- gas-phase CH₃CH₂I activation by RhH(CO)₃ through oxidative addition to yield RhH(C₂H₅)I(CO)₃: transition-state theory with Eckart tunneling on CCSD(T)//ωB97X-D3(BJ) (remark: the same calculation in ωB97M-V missed its lab check on rates; may be far slower at low pressure; backside and radical paths weren't searched; its basis overbinds saddles with such heavy atoms, so the barrier is probably too low) log10(k∞/cm³ molecule⁻¹ s⁻¹) at 100 °C -30.1, log10(k∞/cm³ molecule⁻¹ s⁻¹) at 200 °C -27.0, log10(k∞/cm³ molecule⁻¹ s⁻¹) at 300 °C -24.9, log10(k∞/cm³ molecule⁻¹ s⁻¹) at 400 °C -23.4
- Cl diffusion along the Σ3 (112)[1-10] symmetric tilt grain boundary in fcc Rh: GGA-PBEsol (remark: the same calculation in r2SCAN missed its lab check) ΔE_seg (reference: most stable solute site in bulk Rh, negative = segregation favored) -1.10 eV
- wurtzite AlN (space group P63mc), Pt on Al's site, net spin 1 μB at charge +2 and 2 μB at charge +1: r²SCAN (remark: this method missed its lab check) (+2/+1) double donor level above the valence band 0.27 eV, (+2/+1) double donor level below the conduction band 4.64 eV
- polar Pca2₁ phase of Hf₀.₅Zr₀.₅O₂ with 6.25 cat.% La and 6.25 cat.% Ta, clamped to the polar phase's (001) plane at -2% biaxial strain, in its own lowest orientation, one quasi-random Hf14Zr14La2Ta2O64 cell: HSE06 on r2SCAN+rVV10 geometries (remark: not checked against measurements) energy above the polar Pca2_1 film -25.7 meV per formula unit